TiMnFeAl intermetallic [F-43m, #216]
functional: r2SCAN
remark: doubtful
DOS near E_F (about ±0.4 eV): 0.560 states/eV per atom
near-E_F spin polarization: -9.99 %
largest single-site spin moment (m_max): 3.330 μB

famatinite-type Cu3SbSe4, Co-for-Sb substitution, 1 of 4 replaced
functional: rMS-RPBEl
DOS near E_F (about ±0.4 eV): 0.460 states/eV per atom
near-E_F spin polarization: 4.12 %
total magnetic moment per cell: 1.278 μB
largest single-site spin moment (m_max): 1.956 μB

Sr3Cu2Sn7 intermetallic [P2/m, #10], neutral Cu monovacancy, supercell of 24 atoms
functional: HSE06
DOS near E_F (about ±0.4 eV): 0.360 states/eV per atom

Ba4Ca5 intermetallic [I4/mmm, #139]
functional: MS0
DOS near E_F (about ±0.4 eV): 1.400 states/eV per atom

scandium tin oxide (Sc3SnO) [Pm-3m, #221], H-for-O substitution, 1 of 8 replaced
functional: AM05
DOS near E_F (about ±0.4 eV): 0.895 states/eV per atom

Mo4P3As5 [Cm], neutral P-on-Mo antisite (next to 5 As and 3 P), 36-atom cell
functional: HSE06
DOS near E_F (about ±0.4 eV): 0.203 states/eV per atom

pyrite-type iridium oxide, Cd-for-Ir substitution, 6.25% Cd doping
functional: HSE06
DOS near E_F (about ±0.4 eV): 0.441 states/eV per atom

Sc6Fe3Zn3BC2 [C2/m, #12]
functional: GAM
DOS near E_F (about ±0.4 eV): 0.549 states/eV per atom

Zr3Ti4NiSi8 [Pm]
functional: HSE12s
remark: doubtful: the average over energy may be far from the value at the Fermi level itself, and can even change the other way
DOS near E_F (about ±0.4 eV): 0.337 states/eV per atom

TaNbAsP [P1, #1], neutral As on the P site (site 1 of 2), supercell of 24 atoms
functional: PBEsol
DOS near E_F (about ±0.4 eV): 0.214 states/eV per atom

barium calcium iridium oxide (BaCaIr2O8) [C2, #5]
functional: r2SCAN
DOS near E_F (about ±0.4 eV): 0.432 states/eV per atom
near-E_F spin polarization: 67.60 %
largest single-site spin moment (m_max): 0.551 μB

TaAu5 intermetallic [Amm2, #38], neutral Au monovacancy (site 2 of 5), supercell of 36 atoms
functional: SG4
DOS near E_F (about ±0.4 eV): 0.514 states/eV per atom

Sr2Pd4PAs3 [P-4m2, #115]
functional: r2SCAN+SOC
DOS near E_F (about ±0.4 eV): 0.483 states/eV per atom

indium gallium phosphide (In2GaP3) [C2/m, #12]
functional: LDA
DOS near E_F (about ±0.4 eV): 0.494 states/eV per atom

PdNb2S6 [C2/m], W substituting for Nb, 1 in 6
functional: TM
DOS near E_F (about ±0.4 eV): 0.180 states/eV per atom

Co3PtPd2 intermetallic [P3m1, #156]
functional: LDA
DOS near E_F (about ±0.4 eV): 1.211 states/eV per atom
near-E_F spin polarization: -55.41 %
largest single-site spin moment (m_max): 1.880 μB